orthorhombic In1 N4 P1 Zn2 (space group Pmn21) (at T = 600 K) was studied in r2SCAN meta-GGA, where its median phonon mean free path for heat conduction equals 160 nm, its median velocity of the phonons responsible for heat conduction equals 3.5 km s⁻¹ and its median lifetime of heat-carrying phonons equals 34 ps.
Within r2SCAN meta-GGA, cubic In1 Li1 O8 Rh4 (space group F-43m) (at T = 600 K) is found to have a median phonon mean free path for heat conduction of 49 nm, a median velocity of the phonons responsible for heat conduction of 3.0 km s⁻¹ and a median lifetime of heat-carrying phonons of 15 ps.
Within r2SCAN meta-GGA, hexagonal strontium aluminate (space group P63) (at T = 600 K) is found to have a median phonon mean free path for heat conduction of 0.66 nm, a median velocity of the phonons responsible for heat conduction of 1.8 km s⁻¹ and a median lifetime of heat-carrying phonons of 0.42 ps.
rhombohedral AlCmO3 (space group R-3c) (at T = 300 K) was studied in r2SCAN meta-GGA, where its median phonon mean free path for heat conduction equals 4.7 nm, its median velocity of the phonons responsible for heat conduction equals 3.0 km s⁻¹ and its median lifetime of heat-carrying phonons equals 3.7 ps.
Sr5Nb4O15 (space group P-3c1) (at 300 K) was studied in r2SCAN meta-GGA, where its median phonon mean free path for heat conduction equals 9.7 nm, its median velocity of the phonons responsible for heat conduction equals 2.6 km s⁻¹ and its median lifetime of heat-carrying phonons equals 4.8 ps.
Within r2SCAN meta-GGA, monoclinic Be1 Cu1 Ga1 Se3 (space group Cm) (at T = 600 K) is found to have a median phonon mean free path for heat conduction of 65 nm, a median velocity of the phonons responsible for heat conduction of 2.5 km s⁻¹ and a median lifetime of heat-carrying phonons of 22 ps.
Within r2SCAN+rVV10, monoclinic IrBr3 (iridium(III) bromide) (space group C2/m) (at T = 600 K) is found to have a median phonon mean free path for heat conduction of 24 nm, a median velocity of the phonons responsible for heat conduction of 1.8 km s⁻¹ and a median lifetime of heat-carrying phonons of 12 ps.
monoclinic silicon pyrophosphate (at T = 300 K) was studied in r2SCAN meta-GGA, where its median phonon mean free path for heat conduction equals 18 nm, its median velocity of the phonons responsible for heat conduction equals 3.6 km s⁻¹ and its median lifetime of heat-carrying phonons equals 5.2 ps.